DFT results

V_O in low-density a-InGaZnO4 (5.24 g/cm³), E_F at CBM, ½O2 as reference state, 168-atom structure no. 3 / HISS (remark: a learned potential made the glass; not checked against measurements; corrected for the glass's own relaxation) / formation energy E^f[X^q] of the lowest-energy site, q = +2: 2.73 eV